Calculated properties

Nb5Ag3 (Cmm2) by rMS-RPBEl (remark: doubtful: it includes the strain energy of another functional's geometry) → formation enthalpy 0.09 eV atom⁻¹
Y4AlS3 (I4/mmm) by r2SCAN+SOC → formation enthalpy -1.82 eV atom⁻¹
Sc4PAsBi2 (P2/m) by r2SCAN+rVV10 (remark: doubtful: it includes the strain energy of another functional's geometry) → formation enthalpy -1.23 eV atom⁻¹
MoTiSiC3 (P3m1) by DFT-HSE06 → formation enthalpy 0.12 eV atom⁻¹
Nb5W4Mo (P4/mmm) by optB88-vdW (remark: doubtful: it includes the strain energy of another functional's geometry) → formation enthalpy -0.05 eV atom⁻¹
PbZnSe2 (I-42d) by PET-OMAD-S (machine-learned potential) → formation enthalpy -0.45 eV atom⁻¹
Eu2Au4AgSn3 (P-4m2) by DFT-r2SCAN → formation enthalpy -0.56 eV atom⁻¹
Cr2Ta2C3 (C2/m) by r2SCAN+rVV10 → formation enthalpy -0.43 eV atom⁻¹
ZnFeCr3AlSe8 (R3m) by DFT-r2SCAN (remark: not the ground state) → formation enthalpy -0.79 eV atom⁻¹
RbKAuBr4 (Pmmm) by MACE-MPA-0 (machine-learned potential) → formation enthalpy -1.24 eV atom⁻¹
CaVS3 (Pnma) by DFT-r2SCAN → formation enthalpy -1.50 eV atom⁻¹
Zn2V2Se3S3 (Pm) by DFT (LDA) (remark: doubtful: it includes the strain energy of another functional's geometry) → formation enthalpy -0.65 eV atom⁻¹
La9Fe2Sn3 (P-3m1) by DFT-PBEsol → formation enthalpy -0.42 eV atom⁻¹
Co7Ir (P-6m2) by DFT-PBEsol → formation enthalpy 0.01 eV atom⁻¹
Fe4Ni (I4/m) by DFT-PBEsol → formation enthalpy 0.04 eV atom⁻¹
V2Ru3 (I4/mmm) by RPA@r2SCAN → formation enthalpy -0.17 eV atom⁻¹